DFT results

- β-N4Si3, rhodium interstitial (Rh_i), charge +2, spin 1/2, about Ci symmetry, nucleus: Si with 4 N at 1.72 to 1.80 Å, 3.45 Å from the atom with the most spin, mean of 2 alike: DD-PBE0 on HSE06 geometries integrated spin magnetization in the atom's Voronoi volume 0.000 electrons